First-principles data

We ran HSE06 at r2SCAN's lattice on the vacancy-Si pair (V_C–Si_C) in 4H-SiC (4H polytype, 0 charge state, C1 symmetry) and found that its average distance between the defect Si atom and 4 neighboring Si atoms is 2.193 Å.